First-principles data

* BaFeRhP₂ [I4̄m2, no. 119], -0.5% uniaxial strain along [001]: r2SCAN lattice constant a 3.879 Å, lattice constant c 12.53 Å, density 6.309 g/cm³, mean distance to the nearest neighbour 2.488 Å, shortest distance from Ba to its first shell of neighbours 3.369 Å, longest distance from Ba to its first shell of neighbours 4.308 Å